Simulation summary

Within SevenNet-l3i5 (machine-learned potential), triclinic ordered MgPbTe0.5S0.5Se [P-1] is found to have a shear modulus (Hill average) of 20.91 GPa, a Young's modulus (Hill average) of 54.33 GPa, a highest zone-centre vibration of the computed cell of 235.8 cm⁻¹, an energy of mixing from MgPbSSe and MgPbTeSe in the C2/m structure of 19.56 meV/atom, a Poisson's ratio (Hill average) of 0.299 and a longitudinal speed of sound in a polycrystal of 3.432 km/s. tetragonal NiAl5 [P4/mmm] was studied in EAM (force field), where its shear modulus (Hill average) equals 34.82 GPa, its Young's modulus (Hill average) equals 93.29 GPa, its elastic constant C11 equals 139.3 GPa, its elastic constant C12 equals 69.36 GPa, its elastic constant C13 equals 87.72 GPa and its elastic constant C33 equals 107.2 GPa. hexagonal Cs6AgAuO2 [P-6m2] was studied in GGA-PBEsol, where its shear modulus (Hill average) equals 3.57 GPa, its Young's modulus (Hill average) equals 9.51 GPa, its highest zone-centre vibration of the computed cell equals 321.2 cm⁻¹, its energy of mixing from Cs3AuO and Cs3AgO in the P63/mmc structure equals 1.212 meV/atom and its Poisson's ratio (Hill average) equals 0.331. Within MACE-MPA-0 (machine-learned potential), orthorhombic Ti3Ru3IrPt2Sn3 [Imm2] is found to have a shear modulus (Hill average) of 76.34 GPa, a Young's modulus (Hill average) of 203.3 GPa, a highest zone-centre vibration of the computed cell of 250.2 cm⁻¹, an energy of mixing from TiRuIrSn and TiRuPtSn in the I-4m2 structure of -4.630 meV/atom, a Poisson's ratio (Hill average) of 0.332 and a longitudinal speed of sound in a polycrystal of 5.012 km/s. Within Stillinger-Weber (force field), ZnCd2HgTe4 [P-42m] is found to have a shear modulus (Hill average) of 18.86 GPa, a Young's modulus (Hill average) of 49.67 GPa, a highest zone-centre vibration of the computed cell of 249.0 cm⁻¹, an energy of mixing from ZnHg3Te4 and ZnCd3Te4 in the P-43m structure of -0.067 meV/atom, a Poisson's ratio (Hill average) of 0.317 and a longitudinal speed of sound in a polycrystal of 3.315 km/s. Rb2NbBr2I4 [C2/m] was studied in GGA-PBEsol, where its shear modulus (Hill average) equals 5.57 GPa, its Young's modulus (Hill average) equals 14.48 GPa, its Poisson's ratio (Hill average) equals 0.300, its longitudinal speed of sound in a polycrystal equals 2.045 km/s, its transverse speed of sound in a polycrystal equals 1.092 km/s and its elastic Debye temperature equals 109.2 K. Within GGA-PBEsol, triclinic Y16Sc3Al5O36 [P1] is found to have a shear modulus (Hill average) of 58.78 GPa, a Young's modulus (Hill average) of 152.9 GPa, a highest zone-centre vibration of the computed cell of 874.4 cm⁻¹, an energy of mixing from Y4Al2O9 and Y4Sc2O9 in the P21/c structure of 14.28 meV/atom, a Poisson's ratio (Hill average) of 0.301 and a longitudinal speed of sound in a polycrystal of 6.732 km/s. Ni6Au2Sn7Pb5 [Pm] was studied in PET-OMat-S (machine-learned potential), where its shear modulus (Hill average) equals 25.82 GPa, its Young's modulus (Hill average) equals 69.13 GPa, its highest zone-centre vibration of the computed cell equals 176.9 cm⁻¹, its energy of mixing from Ni3AuSn6 and Ni3AuPb6 in the R-3m structure equals 17.25 meV/atom, its Poisson's ratio (Hill average) equals 0.339 and its longitudinal speed of sound in a polycrystal equals 3.253 km/s. tetragonal TiMnSb [P4/nmm] was studied in PET-OMat-S (machine-learned potential), where its shear modulus (Hill average) equals 53.90 GPa, its Young's modulus (Hill average) equals 137.7 GPa, its elastic constant C11 equals 185.4 GPa, its elastic constant C12 equals 76.12 GPa, its elastic constant C13 equals 54.83 GPa and its elastic constant C33 equals 184.6 GPa. Within SevenNet-0 (machine-learned potential), tetragonal Rb2AsOF5 [I4mm] is found to have a shear modulus (Hill average) of 7.31 GPa, a Young's modulus (Hill average) of 18.89 GPa, an elastic constant C11 of 24.73 GPa, an elastic constant C12 of 9.67 GPa, an elastic constant C13 of 10.52 GPa and an elastic constant C33 of 24.97 GPa. orthorhombic CsGaP [Immm] was studied in PET-OMAD-S (machine-learned potential), where its shear modulus (Hill average) equals 14.36 GPa, its Young's modulus (Hill average) equals 35.50 GPa, its Poisson's ratio (Hill average) equals 0.236, its longitudinal speed of sound in a polycrystal equals 3.183 km/s, its transverse speed of sound in a polycrystal equals 1.871 km/s and its elastic Debye temperature equals 195.5 K. orthorhombic Pt4ZnAu3 [Fmm2] was studied in PET-OMAD-S (machine-learned potential), where its shear modulus (Hill average) equals 36.83 GPa, its Young's modulus (Hill average) equals 104.2 GPa, its highest zone-centre vibration of the computed cell equals 180.6 cm⁻¹, its energy of mixing from PtZn and PtAu in the Pmmn structure equals -7.573 meV/atom, its Poisson's ratio (Hill average) equals 0.414 and its longitudinal speed of sound in a polycrystal equals 3.619 km/s. Ta3Mn3Co3Al2Ga [Imm2] was studied in GGA-PBEsol, where its shear modulus (Hill average) equals 125.0 GPa, its Young's modulus (Hill average) equals 317.6 GPa, its highest zone-centre vibration of the computed cell equals 350.2 cm⁻¹, its energy of mixing from TaMnCoGa and TaMnCoAl in the F-43m structure equals -0.813 meV/atom, its Poisson's ratio (Hill average) equals 0.270 and its longitudinal speed of sound in a polycrystal equals 6.003 km/s. Pb8Bi4I3Br [R-3m] was studied in PET-MAD-S 1.6 (machine-learned potential), where its shear modulus (Hill average) equals 12.53 GPa, its Young's modulus (Hill average) equals 33.09 GPa, its elastic constant C11 equals 50.24 GPa, its elastic constant C12 equals 18.16 GPa, its elastic constant C13 equals 25.05 GPa and its elastic constant C33 equals 39.60 GPa. trigonal Co3NiCu4 [P3m1] was studied in PET-OMat-S (machine-learned potential), where its shear modulus (Hill average) equals 66.82 GPa, its Young's modulus (Hill average) equals 176.9 GPa, its elastic constant C11 equals 278.4 GPa, its elastic constant C12 equals 145.9 GPa, its elastic constant C13 equals 91.33 GPa and its elastic constant C33 equals 294.2 GPa. monoclinic Sr2AuIn3 [Cm] was studied in PET-OMat-S (machine-learned potential), where its shear modulus (Hill average) equals 18.92 GPa, its Young's modulus (Hill average) equals 48.92 GPa, its Poisson's ratio (Hill average) equals 0.293, its longitudinal speed of sound in a polycrystal equals 3.070 km/s, its transverse speed of sound in a polycrystal equals 1.661 km/s and its elastic Debye temperature equals 179.8 K. Within PET-MAD-S 1.6 (machine-learned potential), monoclinic ordered Ba0.75Sr0.25CdSbBr [Pm] is found to have a shear modulus (Hill average) of 14.17 GPa, a Young's modulus (Hill average) of 36.13 GPa, a highest zone-centre vibration of the computed cell of 145.2 cm⁻¹, a Poisson's ratio (Hill average) of 0.275, a longitudinal speed of sound in a polycrystal of 2.934 km/s and a transverse speed of sound in a polycrystal of 1.636 km/s. monoclinic Nb3WMo2 [Cm] was studied in PET-OMat-S (machine-learned potential), where its shear modulus (Hill average) equals 67.10 GPa, its Young's modulus (Hill average) equals 182.5 GPa, its Poisson's ratio (Hill average) equals 0.360, its longitudinal speed of sound in a polycrystal equals 5.360 km/s, its transverse speed of sound in a polycrystal equals 2.510 km/s and its elastic Debye temperature equals 327.1 K. Within MACE-MPA-0 (machine-learned potential), TaSnSe2 [P-6m2] is found to have a shear modulus (Hill average) of 22.11 GPa, a Young's modulus (Hill average) of 59.01 GPa, an elastic constant C11 of 116.3 GPa, an elastic constant C12 of 39.56 GPa, an elastic constant C13 of 25.39 GPa and an elastic constant C33 of 122.2 GPa. Cu8Ni4In3Sn [I4mm] was studied in PET-OMat-S (machine-learned potential), where its shear modulus (Hill average) equals 38.05 GPa, its Young's modulus (Hill average) equals 103.7 GPa, its highest zone-centre vibration of the computed cell equals 228.8 cm⁻¹, its energy of mixing from Cu2NiSn and Cu2NiIn in the P4/nmm structure equals -1.360 meV/atom, its Poisson's ratio (Hill average) equals 0.363 and its longitudinal speed of sound in a polycrystal equals 4.421 km/s. monoclinic ordered CdSe0.375S0.125Te0.5 [Pm] was studied in MACE-MPA-0 (machine-learned potential), where its shear modulus (Hill average) equals 12.99 GPa, its Young's modulus (Hill average) equals 34.91 GPa, its highest zone-centre vibration of the computed cell equals 237.9 cm⁻¹, its energy of mixing from Cd2SeTe and Cd2STe in the R3m structure equals -0.780 meV/atom, its Poisson's ratio (Hill average) equals 0.344 and its longitudinal speed of sound in a polycrystal equals 3.212 km/s. Within PET-OMAD-S+D3(BJ) (machine-learned potential), orthorhombic Sr3AsSb [Pmmn] is found to have a shear modulus (Hill average) of 22.95 GPa, a Young's modulus (Hill average) of 57.27 GPa, a Poisson's ratio (Hill average) of 0.248, a longitudinal speed of sound in a polycrystal of 3.829 km/s, a transverse speed of sound in a polycrystal of 2.217 km/s and an elastic Debye temperature of 229.1 K. Within HSE, monoclinic Fr3Cu2AgSb2 [C2/m] is found to have a shear modulus (Hill average) of 5.05 GPa, a Young's modulus (Hill average) of 13.68 GPa, a Poisson's ratio (Hill average) of 0.355, a longitudinal speed of sound in a polycrystal of 1.902 km/s, a transverse speed of sound in a polycrystal of 0.902 km/s and an elastic Debye temperature of 89.57 K. Within MACE-MPA-0+D3(BJ) (machine-learned potential), orthorhombic SrZnOTe [Cmc21] is found to have a shear modulus (Hill average) of 25.54 GPa, a Young's modulus (Hill average) of 65.74 GPa, a Poisson's ratio (Hill average) of 0.287, a longitudinal speed of sound in a polycrystal of 3.997 km/s, a transverse speed of sound in a polycrystal of 2.184 km/s and an elastic Debye temperature of 255.0 K.